{"formula": "gaseous V(NH2)3", "case": "name: triamidovanadium", "xc": "ωB97M-V//ωB97X-D3(BJ)", "V 3d share of the extra electron's orbital in the relaxed anion [%]": 76, "V 4s share of the extra electron's orbital in the relaxed anion [%]": 22, "root-mean-square radius of the extra electron's orbital in the relaxed anion [Å]": 1.5}
{"formula": "a-Al2O3 (7.2 OH/nm²)", "case": "reaction C3H9OSi* + H2 → C3H10OSi + H* at a full inhibitor layer of (dimethylamino)trimethylsilane (bound by SiMe3(NMe2) + H* → SiC3H9* + C2H7N; 2.7 per nm²), 1.11 nm² cell, gas at 10 Pa", "xc": "transition-state theory on r2SCAN+rVV10", "remark": "this method missed its lab check on layers' densities and losses; one patch of a glass that a learned potential made; the slab has a lower form", "log10 of the net rate per site in s⁻¹, ignoring competing reactions (150 °C)": -20.6, "log10 of the net rate per site in s⁻¹, ignoring competing reactions (250 °C)": -16.1, "log10 of the net rate per site in s⁻¹, ignoring competing reactions (350 °C)": -13.1, "log10 of the net rate per site in s⁻¹, ignoring competing reactions (450 °C)": -11.0}
{"formula": "gas-phase reaction InH2Et → InH3 + C2H4", "xc": "ωB97M-V//PBE0-D3(BJ)", "remark": "not checked against measurements", "reaction enthalpy at 298 K [kJ/mol]": 97.6, "Gibbs energy of reaction at 298 K and 1 bar [kJ/mol]": 61, "Gibbs energy of reaction at 500 K and 1 bar [kJ/mol]": 35, "Gibbs energy of reaction at 700 K and 1 bar [kJ/mol]": 10}
{"formula": "bixbyite indium sesquioxide", "case": "titanium substitutional on indium paired with the indium vacancy, charge -1, spin 1/2, on the In site with 6 O at a mean 2.18 Å and the In site with 6 O at a mean 2.19 Å, about C1 symmetry", "xc": "DD-PBE0 on HSE06 geometries", "remark": "this charge is never the stable one", "net spin on all the In atoms [electrons]": -0.02, "net spin on all the O atoms [electrons]": 1.02, "net spin on all the Ti atoms [electrons]": 0.00}
{"formula": "iridium", "sg": "#225", "case": "bound vacancy–helium pair, He next to 12 Ir", "xc": "r²SCAN", "remark": "not checked against measurements", "binding energy of interstitial He to the vacancy (positive if they attract, without zero-point energy) [eV]": 5.09, "binding energy of interstitial He to the vacancy (positive if they attract, with zero-point energy) [eV]": 5.10}
{"formula": "gaseous GeMe(OH)3⁺", "case": "doublet, cation of: trihydroxy(methyl)germane", "xc": "ωB97X-D3(BJ)", "zero-point energy [eV]": 2.071}
{"formula": "InGaZnO4 (amorphous, low density, 5.53 g/cm³)", "case": "O atom (bonded to 1 In, 1 Ga and 2 Zn; 3.27 Å from the defect) at an O vacancy (charge +2; the missing O was bonded to 2 In and 1 Ga; nearest metals In at 2.5 Å, Ga at 3.0 Å, In at 3.0 Å, Zn at 3.1 Å and In at 3.3 Å)", "xc": "LAK on r2SCAN geometries", "remark": "such values missed their lab check; a learned potential made the glass", "quadrupole coupling C_Q of ¹⁷O [MHz]": 2.49}
{"formula": "m-hafnium dioxide", "case": "cobalt interstitial defect, charge 0, spin 1/2, about C1 symmetry, nucleus: O with 4 Hf at 2.10 to 2.29 Å, 2.89 Å from the atom with the most spin", "xc": "r2SCAN on HSE06 geometries", "quadrupole coupling eQVzz/h of ¹⁷O [MHz]": 0.74, "net spin on the atom (in its Voronoi cell) [electrons]": -0.040}
{"formula": "Hf-doped SrTiO3 perovskite (1 Hf replacing Ti per 4 f.u.)", "case": "(111) film at -2% biaxial strain, space group P1", "xc": "r2SCAN+rVV10", "remark": "not checked against measurements; for one orientation of the dopants", "share of O in the valence band edge": 0.97, "share of Ti in the conduction band edge": 0.95}
{"formula": "hafnium orthosilicate", "sg": "#141", "case": "oxygen vacancy paired with the silicon vacancy, charge -2, atom: O with 2 Hf at 1.92 to 1.99 Å, 1.7 Å from the defect", "xc": "r2SCAN ΔSCF", "remark": "such values missed their lab check", "core-level O 1s binding-energy shift (relative to the perfect crystal) [eV]": -3.05, "initial-state part of the O 1s shift (relative to the perfect crystal) [eV]": -2.48, "final-state (screening) part of the O 1s shift (relative to the perfect crystal) [eV]": -0.57}
{"formula": "HZO", "sg": "#2", "case": "carbon substitutional on zirconium, an ordered alloy", "xc": "r²SCAN", "unpaired electrons (charge +4)": 0.0, "unpaired electrons (charge +3)": 1, "unpaired electrons (charge +2)": 0.0, "unpaired electrons (charge +1)": 1, "unpaired electrons (charge 0)": 0.0, "unpaired electrons (charge -1)": 1}
{"formula": "the reaction CH3CH2O* → CH3CHO* + H* on Co(0001)", "xc": "r2SCAN+rVV10//rev-vdW-DF2", "remark": "not checked against measurements", "reaction energy (each species adsorbed separately) [eV]": 0.35}
{"formula": "Nd-doped zinc-blende AlN (25% of cations replaced)", "case": "stress-free, one quasi-random Al36Nd12N48 cell", "xc": "GGA-PBEsol", "remark": "not checked against measurements", "energy relative to the wurtzite phase [meV per formula unit]": 98.8}
{"formula": "Zr2Sb", "sg": "#139", "case": "r2SCAN structure", "xc": "r2SCAN + Boltzmann transport with a constant mean free path", "remark": "this method missed its lab check; so anisotropic that a polycrystal's value can lie far from the mean", "ordinary weak-field Hall coefficient at 295 K (negative if electron-like) (field along a) [×10⁻¹⁰ m³/C]": 4.23, "ordinary weak-field Hall coefficient at 295 K (negative if electron-like) (field along c) [×10⁻¹⁰ m³/C]": 0.591, "ordinary weak-field Hall coefficient at 295 K (negative if electron-like) (averaged over directions) [×10⁻¹⁰ m³/C]": 3.02}
{"formula": "unsupported (001) nanosheet comprising 6 cationic layers of t-ZrO2 (P42/nmc)", "case": "indexed on a 3.6 × 3.6 × 5.2 Å cell, at +3% biaxial strain, bare, held to its symmetry", "xc": "r2SCAN+rVV10", "remark": "not checked against measurements; keeps its phase only while its symmetry is held", "mean bond length of O bound to 2 cations (at the surface) [Å]": 2.06, "mean Bader charge of O bound to 2 cations (at the surface) [e]": -1.27, "mean bond length of O bound to 4 cations (at the surface) [Å]": 2.29, "mean Bader charge of O bound to 4 cations (at the surface) [e]": -1.35}
{"formula": "α-cristobalite SiO2 (101) with a trimethylsiloxy grafting density of 2.4 nm⁻² and a surface OH density of 2.4 nm⁻²", "case": "intact adsorbed TaCl5, coverage 0.61 per nm²", "xc": "r2SCAN on r2SCAN+rVV10 geometries", "remark": "one of several forms of this termination", "shift of the vacuum level by the adsorbate (relative to the adsorbate-free surface) [eV]": 0.40}